crystal & case & method & remark & work function [eV] \\
\hline
SbGaSe2Te & free-standing 2D crystal, double layer, interlayer rotation 180°, Se–Se eclipsed across the interface & PBE+D3(BJ) & doubtful & 4.22 \\
tantalum(IV) sulfide & free-standing 2D crystal, bilayer, 0° twist, S atop Ta & r2SCAN+D3(BJ) & - & 5.13 \\